- KAmNb4O12 (Amm2): hybrid DFT (HSE06) calculated energy gap 2.6 eV
- Cs5P5Se12 (P-4): r²SCAN with spin–orbit coupling spin splitting ΔEVB 16 meV, valence-band spin-splitting coefficient α 0.21 eV Å, magnitude of the conduction-band spin splitting 0.00 meV